Calculated properties

r2SCAN+rVV10 run on nonpolar orthorhombic Pbcn polymorph of HfO₂ at cation fractions of 6.25% Mg and 6.25% Mo, fully relaxed Hf₂₈Mg₂Mo₂O₆₄ supercell, one special quasi-random structure finished: effective coordination number of Mg = 5.8, average bond length lav of Mg = 2.100 angstrom, effective coordination number of Hf = 5.7, average bond length lav of Hf = 2.074 angstrom, effective coordination number of Mo = 5.4, average bond length lav of Mo = 1.896 angstrom
r2SCAN+rVV10 run on GaSe-like AlS monolayer supported on a polar α-In₂Se₃-like Ga₂S₃ monolayer, with 1×1 on 1×1 cells and the polar layer strained to fit, dipole of the polar layer oriented away from GaSe-type AlS, placed on its sixfold side (remark: not checked against measurements) finished: computed E_gap = 1.4 eV
HSE06 ΔSCF run on m-HfO₂(001) on a-SiO₂, O atom (bonded to 1 Si at 1.58 Å and 1 Hf at 2.03 Å with an angle of 114°; 3.2 Å from the defect's centre; 0.3 Å into the amorphous SiO2 from the interface) at an O vacancy with 2 Al in place of 2 Hf beside it (charge 0; 1.3 Å into the monoclinic HfO2 from the interface) in a stack (remark: atoms' shifts narrowly missed their lab check; one small model of the interface; includes this model's interface dipole) finished: O 1s XPS peak shift on the binding-energy scale, measured from the mean position inside the defect-free monoclinic-phase HfO₂ = -0.05 eV
optB88-vdW//rev-vdW-DF2 run on (CH₃)₂NNH₂(ads) → CH₃N(CH₂)NH₂(ads) + H(ads) on Rh(111) at a CO precoverage of 9.9 nm⁻², periodic surface cell of 1.01 square nanometres (remark: the same calculation in rev-vdW-DF2 missed its lab check on clean surfaces' barriers; the layer rearranges into a higher form than its reference, and a lower one may exist) finished: transition-state energy relative to the adsorbed reactant = 0.82 eV, ΔETS relative to the clean surface (gas-phase reference for both) = 0.08 eV
LDA run on two WSSe layers stacked halfway between AbA BcB and AbA CaC, the top one Se-W-S and the bottom one S-W-Se from below, εxx = εyy = -2%, atomic planes listed from the bottom, A/B/C for anions and a/b/c for cations (remark: not checked against measurements) finished: ΔE_tot w.r.t. AbA BcB stacking = 14.42 meV per unit cell, vertical separation between the closest atomic planes of neighboring layers = 3.307 angstrom
r²SCAN run on P42/nmc-phase HfO₂ whose cation sites are 12.5% V and whose anion sites are 6.25% N, fully relaxed Hf₂₈V₄O₆₀N₄ supercell, one special quasi-random structure (remark: the same calculation in r2SCAN+rVV10 missed its lab check; the tetragonal cell is distorted, and is tetragonal only on average) finished: average clamped static dielectric constant = 35.6, ε_min^S (static, smallest principal value) = 19.5, median principal value of the static relative permittivity tensor, constant strain = 40.7, largest principal static dielectric constant at fixed strain = 46.6
r2SCAN+rVV10 run on m-phase HfO₂ (P21/c) with a cerium content of 12.5% of all cations, epitaxially strained to the (001) plane of the polar phase at 0% biaxial strain, in its own lowest-energy orientation, single Hf₂₈Ce₄O₆₄ SQS (remark: not checked against measurements) finished: film energy relative to the polar orthorhombic phase (Pca2_1) film = -6.8 meV per formula unit
r2SCAN molecular dynamics run on Br-passivated 2×1 Si(100) surface with each dimer atom capped by a single Br, one impact of a neutral 50 eV Ar atom, incident at 30° from the normal, on a line that passes 1.79 Å from Br 2.1 Å above the top and 1.40 Å from Si at the top, slab at 0 K (remark: not checked against measurements; one trajectory, not a mean) finished: number of the slab's original bonds that stay broken between surviving atoms after relaxing = 0.00
r²SCAN run on Mn substituting for Si at the B20 CoSi(001)/Ti-terminated TiN(111) coincidence interface, one solute per 1.15 nm² of interface, lattice-matched at 6:15 surface cells with a 0° twist, mismatch strain of 1.5% and -2.4% taken up by TiN (remark: not checked against measurements; an idealized interface, with no sites tried inside the TiN; r2SCAN probably overstates its magnetism; the host has moments that may be an artifact; the interface was relaxed in a higher electronic state) finished: segregation energy at the most stable site, relative to a substitutional site in bulk CoSi (negative = favorable segregation) = -0.80 eV
PBEsol ΔSCF on r2SCAN+rVV10 geometries run on pristine TiN(100), C atom (bonded to H, 2 C and Hf; one of 10 alike) of intact adsorbed HfCp2Cl2, 0.86 nm⁻² coverage (remark: not checked against measurements; the hole is probably overscreened in this small cell; a charge-transfer final state, so the main line may lie higher) finished: core-level C 1s binding-energy shift (relative to C bonded to H, 2 C and Hf in gaseous HfCp2Cl2, after adding the adsorbate-free surface's work function) = -2.29 eV
optB86b-vdW on r2SCAN geometries run on cubic AuAl₂ in Fm-3m, cubic, Be incorporated on the Al sublattice (Be_{Al}), chemical potentials bounded by the elemental phases or spontaneous vacancy formation, competing compounds not considered (remark: not checked against measurements) finished: dissolution energy of Be from bulk Be (Au-rich) = 0.22 eV, dissolution energy of Be from bulk Be (Al-rich) = 0.88 eV
HSE06-D3(BJ)//r2SCAN+rVV10 run on Si₀.₅Ge₀.₅(100) surface with OH on the Si atom and H on the Ge atom of every dimer, on alternating sides of the dimer row, etch step (*GeH)(*Si)2Si(OH) + HF(g) + HF(g) → (*GeH)(*Si)2SiF + HF(g) + H2O(g) (HF replacing OH, with a second HF as the proton's relay), Si site with initial bond lengths Si–O 1.66 Å, Si–Si 2.35 and 2.36 Å, Si–Ge 2.47 Å, cleavage of the 1.66 Å bond, 1.22 nm² surface cell (remark: its k-points omit Γ, so the gap may be too wide; one random arrangement of the alloy) finished: computed E_gap (thin slab, incl. surface states, before reaction) = 1.89 eV, E_HOMO (slab, before reaction, vs. vacuum) = -4.99 eV, E_LUMO (slab, before reaction, vs. vacuum) = -3.10 eV, computed energy gap Eg of the thin slab with its surface states at the transition state = 1.85 eV, computed E_LUMO − E_HOMO of the reacted thin slab (surface states counted, any gas product removed) = 1.88 eV, highest occupied energy level of the slab relative to vacuum after the reaction step and removal of any gaseous product = -5.26 eV
r²SCAN run on amorphous oxide with a metal composition of In:Ga:Zn = 2:3:1, Zn atom (bonded to 5 O; to 4 O without the defect; 3.43 Å from the defect) at an O vacancy with one H 2.9 Å away (charge -1; as H on metal; the missing O was bonded to 2 In and 2 Ga; the metals nearest to the vacant site are Zn at 0.9 Å, In at 2.2 Å, In at 2.4 Å, Ga at 2.6 Å and Zn at 3.4 Å) (remark: such values missed their lab check; a learned potential made the glass; metals trap two of the electrons, and in HSE06 such forms are almost never as stable as charge +1) finished: ⁶⁷Zn quadrupole coupling constant (C_Q) = -23.4 MHz, η (EFG) = 0.65
PBEsol on HSE06 geometries run on wurtzite GaN in P63mc, As on N's site next to Ca on Ga's site, charge +2, spin 1/2, about C1 symmetry, nucleus: Ga with 3 N at 1.88 to 1.89 Å, 2.79 Å from the atom with the most spin finished: ⁶⁹Ga quadrupole coupling constant = 84.3 MHz, ∫(ρ↑ − ρ↓) dV over the atom's Voronoi cell = 0.026 electrons
r2SCAN+rVV10 run on alpha-cristobalite SiO₂ (101) surface, single silanol coverage 4.9 /nm², reaction O-H* + O-ZrCl3* → (O)2ZrCl2* + HCl (later ligand exchange; following O-H* + ZrCl4 → O-ZrCl3* + HCl; the grafted Zr is bonded to one O and one OH of the surface), 1.63 nm² simulation cell (remark: not checked against measurements) finished: energy of reaction to the separated products = 0.80 eV, ΔE(ads. products), pre-desorption reaction energy = 0.57 eV, desorption energy E_des (gaseous product) = 0.23 eV
optB88-vdW//rev-vdW-DF2 run on reaction H2* → 2 H* on Al/Co-terminated CoAl(110) precovered with 14.3 Al per nm², periodic surface cell of 0.91 square nanometres (remark: the same calculation in rev-vdW-DF2 missed its lab check on clean surfaces' barriers) finished: activation energy of the reverse reaction from the separately adsorbed products = 1.60 eV, ETS − E(gas-phase reactant) = 0.63 eV